Calculated properties

crystal  space group  theory  volume [Å³ per atom]
Li3PbSn2  P4/mmm  r²SCAN  21.4
Mg3IrAl5  P-62m  r²SCAN  17.2